According to DFT (PBEsol), IrSr2O4 (I4/mmm, #139) has a ρ_calc of 7.468 g/cm^3, a mean nearest-neighbour (NN) spacing of 2.109 Å, a unit-cell parameter a of 3.907 Å, a c-axis lattice parameter of 12.57 Å and an average nearest-neighbor distance at the 6-coordinate Ir site of 1.986 Å. Experiment gives it a = 3.89, c = 12.92 Å (K2MgF4 type).